First-principles data

When the MoB(001)/AlP(110) interface is calculated with r2SCAN+rVV10 with HSE06 band edges (remark: this method failed a lab check: a barrier's change between two metals on one substrate), the n-type SBH is 0.35 eV and the p-type SBH is 1.91 eV.
We ran r2SCAN with hybrid band edges on an amorphous Be$_{0.6}$Tb$_{0.4}$O$_{1.2}$/GaN stack (remark: a learned potential made the glass; this method failed a lab check: barrier for electrons; 4f levels left out) and found that its conduction-edge offset (barrier for electrons) is 1.907 eV.
When CuZn(110) deposited on Sr-terminated SrZrO$_{3}$(101) (orthorhombic perovskite structure) is calculated with r2SCAN+rVV10 with HSE06 band edges, the n-type SBH is 1.90 eV.
When P63/mmc Ti2AlN(0001) on Pnma GeSe(100) is calculated with r2SCAN+rVV10 with HSE06 band edges (remark: this method failed a lab check: a barrier's change between two metals on one substrate), the n-type SBH is 0.80 eV and the p-type SBH is 0.53 eV.
We ran r2SCAN with HSE06 band edges on a Nb$_{5}$Si$_{3}$/AlGaN$_{2}$(0001) stack (remark: this method failed its lab check) and found that its n-type SBH is 1.79 eV and its p-type SBH is 2.39 eV.
We ran r2SCAN with HSE06 band edges on Yb3Si5 on InGaP2(110) (remark: this method failed a lab check: a barrier's change between two contacts on one III–V crystal; this method failed a lab check: a barrier's change between two nitrides or other such compounds on Si or Ge) and found that its n-type SBH is 0.72 eV and its p-type SBH is 1.02 eV.
When an amorphous Zr$_{0.7}$Sc$_{0.3}$O$_{1.13}$N$_{0.48}$/GaN stack is calculated with r2SCAN with hybrid band edges (remark: a learned potential made the glass; this method failed a lab check: barrier for electrons), the conduction-edge offset (barrier for electrons) is 0.936 eV.
When ScP on GaN(000-1) is calculated with r2SCAN with HSE06 band edges (remark: this method failed its lab check), the n-type SBH is 0.10 eV and the p-type SBH is 3.05 eV.
When a Hf$_{5}$Ga$_{3}$/GaAs(110) stack is calculated with r2SCAN with HSE06 band edges (remark: this method failed its lab check), the n-type SBH is 0.31 eV and the p-type SBH is 0.92 eV.
When a HfRh$_{3}$/GaN(000-1) stack is calculated with r2SCAN with HSE06 band edges (remark: this method failed its lab check), the n-type SBH is 2.36 eV and the p-type SBH is 0.79 eV.
When an amorphous Al$_{2}$Mg$_{2}$O$_{5}$/Ge stack is calculated with r2SCAN with hybrid band edges (remark: a learned potential made the glass; this method failed its lab check), the conduction-edge offset (barrier for electrons) is 2.517 eV and the valence-edge offset (barrier for holes) is 3.456 eV.
When a CuZn/3C-SiC(001) stack is calculated with r2SCAN with HSE06 band edges (remark: this method failed its lab check), the n-type SBH is 0.51 eV and the p-type SBH is 1.72 eV.
When the LaS(100)/c-BN(100) interface is calculated with r2SCAN+rVV10 with HSE06 band edges (remark: this method failed a lab check: a barrier's change between two metals on one substrate), the n-type SBH is 2.50 eV and the p-type SBH is 3.29 eV.
When the TmMg(100)/MgAl$_{2}$O$_{4}$(100) interface is calculated with r2SCAN+rVV10 with HSE06 band edges (remark: this method failed a lab check: a barrier's change between two metals on one substrate; 4f levels left out), the n-type SBH is 1.99 eV and the p-type SBH is 5.28 eV.
When TaNi3 on GaN(10-10) is calculated with r2SCAN with HSE06 band edges (remark: this method failed its lab check), the n-type SBH is 0.87 eV and the p-type SBH is 2.28 eV.
When RhPb2 on CdSe(10-10) is calculated with r2SCAN with HSE06 band edges (remark: this method failed its lab check), the n-type SBH is 0.04 eV and the p-type SBH is 1.38 eV.
When the TiGa$_{3}$(101)/Sr$_{4}$P$_{2}$O(001) interface is calculated with r2SCAN+rVV10 with HSE06 band edges (remark: this method failed a lab check: a barrier's change between two metals on one substrate), the n-type SBH is 0.46 eV and the p-type SBH is 1.44 eV.
When Pnnm Pd2B(010) on Pnma LaScO3(100) is calculated with r2SCAN+rVV10 with HSE06 band edges (remark: this method failed a lab check: a barrier's change between two metals on one substrate), the n-type SBH is 2.19 eV and the p-type SBH is 3.65 eV.
When a Ni$_{2}$B/α-Ga$_{2}$O$_{3}$(0001) stack is calculated with r2SCAN with HSE06 band edges (remark: this method failed its lab check), the n-type SBH is 0.60 eV and the p-type SBH is 4.03 eV.
We ran r2SCAN with HSE06 band edges on a VRh$_{3}$/Si(110) stack (remark: this method failed its lab check) and found that its n-type SBH is 0.67 eV and its p-type SBH is 0.45 eV.
When the NiS(10-11)/MnTiO$_{3}$(01-12) interface is calculated with r2SCAN+rVV10 with HSE06 band edges (remark: this method failed a lab check: a barrier's change between two metals on one substrate), the n-type SBH is 1.77 eV and the p-type SBH is 1.58 eV.
We ran r2SCAN with HSE06 band edges on Mg on H-terminated diamond(110) (remark: this method failed its lab check) and found that its n-type SBH is 4.90 eV and its p-type SBH is 0.40 eV.
We ran r2SCAN with HSE06 band edges on a Sc$_{5}$Si$_{3}$/GaP(110) stack (remark: this method failed its lab check) and found that its n-type SBH is 1.03 eV and its p-type SBH is 1.21 eV.
We ran r2SCAN with HSE06 band edges on a BaSi/Si(111) stack, with Be segregation (remark: this method failed its lab check) and found that its n-type SBH is 0.71 eV and its p-type SBH is 0.41 eV.